{"formula": "the reaction cyclo[CH2CH2CH2CH2CH]* → cyclo[CH2CH2CH2CHCH]* + H* on Hf/N-terminated HfN(100)", "xc": "rev-vdW-DF2", "remark": "not checked against measurements", "surface reaction energy ΔE, each adsorbate in its own cell [eV]": 0.19}